Simulation summary

Formula, Symmetry, System, Theory, Remark, Result, measured
Mg₂Y Laves phase, -, "neutral Y on the Mg site (YMg) (site 2 of 2), 36 atoms/cell", PBEsol, -, density of electronic states g(E) within roughly 0.4 eV on either side of the Fermi level 1.114 states/eV per atom, -
SnSi₃C₄, "P3m1, No. 156", "(112̄0) surface plane, 8.0 Å thick film", HSE06@PBE, -, calculated smallest valence-to-conduction band gap at the same k-point 1.094 eV, -
In₂NAs, "R3m, No. 160", "In-site Hg (HgIn) (3-fold site), 1/14 substitution", PBEsol, -, density of electronic states g(E) within roughly 0.4 eV on either side of the Fermi level 0.182 states/eV per atom, -
NbW, "Cmmm, No. 65", "(010) surface plane, 11.4 Å thick film", SevenNet-0 (machine-learned potential), -, γ_surf 2.7 J/m2, -
B2 WMo, -, "(110) surface plane, 17.9 Å thick film", EAM (force field), -, γ_surf 2.4 J/m2, -
Cd2AsBr, P3m1, "(11-20) surface, 9.0 Å film", HSE06, -, E_vac − E_VBM 5.5 eV, -
Fe2AsCl, -, "Te substituting for Cl in a sheet, 25% Te", PBEsol, -, thickness t measured between outermost atomic centres 3.424 Å; average of the 4 shortest interatomic distances from the doping site 2.503 Å; change in the in-plane area per atom 2.227 %, -
Y₄HfZr₃O₁₄, "R3̄m, No. 166", -, PBE, -, ρ 5.857 g/cm^3; nearest-neighbor distance averaged over all atoms 2.138 Å; a-axis lattice constant 7.448 Å; c lattice constant 18.27 Å; average bond length from Hf to its 6 closest atoms 2.073 Å; average bond length from Zr to its 6 closest atoms 2.092 Å, -
niobium diarsenide (NbAs₂), "C2/m, No. 12", "(100) surface plane, 16.2 Å thick film", LDA, -, γ_surf 1.8 J/m2, -
HfTiS2Se2, -, sheet, LDA, -, density of electronic states g(E) within roughly 0.4 eV on either side of the Fermi level 0.168 states/eV per atom, -
lead monosulfide (PbS), -, "slab model of the (001) surface, thickness t ≈ 15 Å", r2SCAN, -, calculated smallest valence-to-conduction band gap at the same k-point 0.920 eV, -
Li₅Al₄, "P3̄m1, No. 164", "(101̄0) surface plane, 3.8 Å thick film", PBE+D3(BJ), -, density of electronic states g(E) within roughly 0.2 eV on either side of the Fermi level 0.441 states/eV per atom, -
tetragonal dizinc titanate, -, -, HSE06, -, calculated largest spacing between adjacent energy levels near the Fermi level 4.111 eV; calculated E_LUMO − E_HOMO 4.111 eV, "Zn2TiO4 (cubic inverse spinel, Fd-3m): optical gap = 3.56 eV (direct Tauc plot, phase assigned within multiphase powder, diffuse reflectance Tauc plot)"
GeTe, -, "neutral Te vacancy in a sheet, 36-atom cell", PBEsol, -, electron affinity χ 3.9 eV, -
Zr, Fm-3m, "(001) surface, 8.9 Å film", WC, -, work function 4.0 eV, Zr (P63/mmc): work function = 4.05 eV (thermionic)
B2 YCu, -, "(110) surface plane, 7.4 Å thick film", PBE, -, work function 3.2 eV, -
Ti₂TaPd₃SiGe₂, "Pm, No. 6", -, PBE, -, density of electronic states g(E) within roughly 0.4 eV on either side of the Fermi level 0.586 states/eV per atom, -
antifluorite diiridium phosphide, -, "neutral O interstitial (Oᵢ), 24 atoms/cell", r2SCAN, -, density of electronic states g(E) within roughly 0.4 eV on either side of the Fermi level 0.352 states/eV per atom, -
In₂CTe, "R3m, No. 160", "(112̄0) surface plane, 8.0 Å thick film", PBE, -, γ_surf 0.4 J/m2, -
PbZnO₂, "P4mm, No. 99", "isolated sheet, 2-layer-thick film", rVV10, -, mh* (harmonic average over directions) 0.573 mₑ, -
PdNi₂, "P3̄m1, No. 164", "(101̄0) surface plane, 4.6 Å thick film", r2SCAN, -, magnetization M 0.7 μB/atom, -
CeIr₃, "R3̄m, No. 166", -, r2SCAN, -, heat of formation -0.7 eV per atom, -
Ge₅Si, "Cm, No. 8", "neutral Ge vacancy (VGe) (next to 4 Ge), 30-atom supercell, Si-rich conditions", PET-MAD-S 1.6 (machine-learned potential), -, energy of formation 2.7 eV, -
ferroelectric orthorhombic hafnium(IV) oxide, -, "(100) surface plane, 10.5 Å thick film", PBEsol, -, calculated smallest valence-to-conduction band gap at the same k-point 4.192 eV, bulk HfO2 (phase not stated): smallest direct gap = 5.9 eV
TaTiC₂, "P4/mmm, No. 123", -, PBEsol, -, atomic volume 10 Å³ per atom, -
θ-Al₂Cu, "I4/mcm, No. 140", "(100) surface plane, 12.2 Å thick film", EAM (force field), -, γ_surf 1.3 J/m2, -
Pb4SnSe5, R-3m, "Sb substituting for Pb (site 1 of 2), 25% Sb", rVV10, -, calculated E_LUMO − E_HOMO 0.000 eV, -
sinoite (disilicon dinitride oxide), -, "(110) surface plane, 18.8 Å thick film", PBE0@PBE, -, electron affinity χ 2.1 eV, -
SnBiSbTe4, R3m, "sheet, 2 layers", rev-vdW-DF2, doubtful, electron affinity χ 4.6 eV, -
InGaSb₂, "P3m1, No. 156", "(112̄0) surface plane, 8.9 Å thick film", WC, -, electron affinity χ 3.7 eV, -
Mg₄Te₃S, "Pm3̄m, No. 221", -, PET-OMAD-S (machine-learned potential), -, shear modulus (VRH average) 34.51 GPa; Hill-averaged Young's modulus 86.58 GPa; highest phonon frequency at q = 0 for the cell used in the calculation 225.9 cm^-1; Voigt-Reuss-Hill Poisson ratio ν_VRH 0.255; aggregate compressional wave velocity VP 4.845 km s⁻¹; transverse elastic wave velocity in the polycrystal 2.780 km s⁻¹, -
Li₅Sn₂, "R3̄m, No. 166", "(0001) surface plane, 13.2 Å thick film", LDA, -, work function 3.4 eV, -